DFT results

PBEsol predicts that HfTi5N6 (P2/m) has a shortest distance from Hf to its first shell of neighbours of 2.169 Å and a longest distance from Hf to its first shell of neighbours of 2.174 Å. PBE predicts that Sr3HfTi2O9 (P4/mmm) (+6.75% shear strain between [100] and [001]) has a shortest distance from Hf to its first shell of neighbours of 2.014 Å and a longest distance from Hf to its first shell of neighbours of 2.111 Å. PBE predicts that ZrHfO$_4$ (C2/m, #12) has a shortest distance from Hf to its first shell of neighbours of 2.204 Å and a longest distance from Hf to its first shell of neighbours of 2.209 Å. PBEsol gives Zr$_3$Hf$_2$N$_5$ (C2/m, #12) a shortest distance from Hf to its first shell of neighbours of 2.213 Å and a longest distance from Hf to its first shell of neighbours of 2.258 Å. PBEsol gives Hf$_6$C$_5$ (C2/m, #12) a shortest distance from Hf to its first shell of neighbours of 2.218 Å and a longest distance from Hf to its first shell of neighbours of 2.334 Å. PBE predicts that Hf3ZrTa2N6 (C2) has a shortest distance from Hf to its first shell of neighbours of 2.241 Å and a longest distance from Hf to its first shell of neighbours of 2.280 Å. PBE gives monoclinic HfO$_2$ (P2$_1$/c, #14) a shortest distance from Hf to its first shell of neighbours of 2.045 Å and a longest distance from Hf to its first shell of neighbours of 2.256 Å. PBEsol predicts that VTi$_3$Hf$_2$N$_6$ (Cm, #8) has a shortest distance from Hf to its first shell of neighbours of 2.097 Å and a longest distance from Hf to its first shell of neighbours of 2.244 Å. PBE gives HfCdCu$_2$O$_4$ (C2/m, #12) a shortest distance from Hf to its first shell of neighbours of 2.087 Å and a longest distance from Hf to its first shell of neighbours of 2.125 Å. PBE gives HfSnSiO$_6$ (P2, #3) a shortest distance from Hf to its first shell of neighbours of 1.938 Å and a longest distance from Hf to its first shell of neighbours of 1.941 Å. PBEsol predicts that V$_2$TiHfO$_8$ (Pm, #6) has a shortest distance from Hf to its first shell of neighbours of 1.920 Å and a longest distance from Hf to its first shell of neighbours of 2.088 Å. r2SCAN gives Hf$_6$CN$_3$ (Pm, #6) a shortest distance from Hf to its first shell of neighbours of 2.256 Å and a longest distance from Hf to its first shell of neighbours of 2.289 Å. r2SCAN predicts that TiZr$_2$HfN$_4$ (C2/m, #12) has a shortest distance from Hf to its first shell of neighbours of 2.211 Å and a longest distance from Hf to its first shell of neighbours of 2.216 Å. r2SCAN gives ZrHfGe$_2$O$_8$ (P2, #3) a shortest distance from Hf to its first shell of neighbours of 2.016 Å and a longest distance from Hf to its first shell of neighbours of 2.158 Å. PBEsol predicts that HfGe$_2$Si$_3$N$_8$ (Cm, #8) has a shortest distance from Hf to its first shell of neighbours of 2.068 Å and a longest distance from Hf to its first shell of neighbours of 2.129 Å. PBE+D3(BJ) predicts that PtHfS$_2$Se$_2$ (P2/m, #10) has a shortest distance from Hf to its first shell of neighbours of 2.548 Å and a longest distance from Hf to its first shell of neighbours of 2.658 Å. rev-vdW-DF2 predicts that PdHfSe$_4$ (P2/m, #10) has a shortest distance from Hf to its first shell of neighbours of 2.652 Å and a longest distance from Hf to its first shell of neighbours of 2.675 Å. PBE gives HfSi$_3$O$_8$ (C2, #5) a shortest distance from Hf to its first shell of neighbours of 1.936 Å and a longest distance from Hf to its first shell of neighbours of 1.943 Å. PBEsol predicts that Zr$_2$HfCN$_2$ (C2/m, #12) has a shortest distance from Hf to its first shell of neighbours of 2.246 Å and a longest distance from Hf to its first shell of neighbours of 2.300 Å. LDA gives HfTiSi2 (P21/m) a shortest distance from Hf to its first shell of neighbours of 2.613 Å and a longest distance from Hf to its first shell of neighbours of 2.796 Å. PBEsol predicts that ZrHfSi$_2$ (P2$_1$/c, #14) has a shortest distance from Hf to its first shell of neighbours of 2.701 Å and a longest distance from Hf to its first shell of neighbours of 2.886 Å. r2SCAN predicts that Ta$_2$ZrHfO$_8$ (Pm, #6) has a shortest distance from Hf to its first shell of neighbours of 2.052 Å and a longest distance from Hf to its first shell of neighbours of 2.218 Å.